Simulation summary

| compound | space group | theory | CBM effective mass [m0] |
|---|---|---|---|
| ZrHf2S4Se2 | P3m1 | PBE+D3(BJ) | 0.51 |
| ordered GeZr0.5Ti0.5O3 | P4/mmm | DFT-LDA | 0.26 |